Computed values

SiBr4 adsorbed on the clean, buckled-dimer Ge(100)-p(2×2) surface, intact molecule, surface coverage 0.78 nm^-2 / r2SCAN+rVV10 (remark: this method missed its lab check; at best metastable, as a reacted form is lower in r2SCAN+rVV10) / E_slab+ads − E_slab − E_ads,free -0.55 eV
MeSO3H adsorbed on bare α-MoO3(010), intact molecule, surface coverage 0.77 nm^-2 / rev-vdW-DF2//r2SCAN+rVV10 (remark: not checked against measurements) / E_slab+ads − E_slab − E_ads,free -0.45 eV